Calculated properties

[r²SCAN] Hf3B2Bi (space group P63/mmc), neutral Bi vacancy, 36-atom cell, from the pure elements: formation energy = 1.82 eV
[r2SCAN+SOC] SrZnBiSb (space group C2/m), neutral Zn vacancy defect (Vac_Zn), 32-atom cell, from the pure elements (remark: doubtful: it includes the strain energy of another functional's geometry): formation energy = -0.05 eV
[r2SCAN+SOC] Rh7Ga (space group Fm-3m), neutral Rh vacancy defect (Vac_Rh) (next to 12 Rh), 32-atom cell, Ga-rich: formation energy = 1.99 eV
[r²SCAN] Sc3Ni4P4 (space group C2/m), neutral Ni on the Sc site (Ni_Sc) (6-fold site), 33-atom cell, from the pure elements: formation energy = 3.72 eV